Calculated properties

| formula | case | method | remark | ¹⁷O quadrupolar coupling constant C_Q [MHz] |
|---|---|---|---|---|
| low-density a-InGaZnO<sub>4</sub> (ρ = 4.75 g/cm³) | O atom (bonded to 4 Zn; 2.68 Å from the defect) at an O vacancy (charge 0; the missing O was bonded to 2 In and 1 Zn; nearest metals In at 2.1 Å, In at 2.2 Å, Zn at 2.5 Å, Zn at 2.8 Å and Zn at 3.6 Å) | LAK on r2SCAN geometries | such values missed their lab check; a learned potential made the glass; the sign means little, as η is near 1 | 2.20 |